DFT results

| Formula | Space group | Case | Functional | Remark | Result |
|---|---|---|---|---|---|
| As4 In4 S1 Zn1 | R3m, #160 | - | PET-OMat-S (machine-learned potential) | - | VRH shear modulus G 24.98 GPa; Hill-averaged Young's modulus 64.11 GPa; elastic stiffness c11 85.73 GPa; elastic stiffness c12 33.13 GPa; elastic stiffness c13 26.95 GPa; elastic stiffness c33 98.13 GPa |
| Al3 Ga1 N4 | P-4m2, #115 | ε_biax = -1.2% in the (001) plane | r2SCAN meta-GGA | - | atomic volume 11 Å3/atom |
| Au2 Cd3 Ir1 | P4/mmm, #123 | - | DFT (PBEsol) | doubtful: it relaxed to a cell whose proportions differ from the given one's by over 8% | density of states within about 0.2 eV of the Fermi energy 0.405 states/eV per atom; VRH shear modulus G 29.93 GPa; Hill-averaged Young's modulus 83.71 GPa; elastic stiffness c11 177.8 GPa; elastic stiffness c12 97.49 GPa; elastic stiffness c13 133.2 GPa |
| half-Heusler MgNiSb | - | - | r2SCAN+rVV10 | - | density of states within about 0.2 eV of the Fermi energy 0.461 states/eV per atom; Fermi velocity averaged over the Fermi surface 6.954 10⁵ m/s |
| Cd1 Se3 Zn2 | P3m1, #156 | P = 3 GPa | r2SCAN meta-GGA | - | lowest ω_opt(Γ) (< 0 if imaginary) 32.87 cm-1 |
| Al1 B1 P1 Sb1 | P3m1, #156 | - | r2SCAN+D3(BJ) | - | atomic volume 19 Å3/atom |
| HfSiO4 | I41/amd | +1.5% uniaxial strain along [001] | SevenNet-l3i5 (machine-learned potential) | - | energy relative to the unstrained structure 2.689 meV per atom; applied uniaxial stress (σ > 0 for tension) 5.202 GPa |
| Ni1 P2 Y1 | I-4m2, #119 | - | r2SCAN meta-GGA | - | unit-cell parameter a 3.809 Å; cell length c 9.137 Å; ρ 5.251 g cm⁻³; mean nearest-neighbour (NN) spacing 2.396 Å |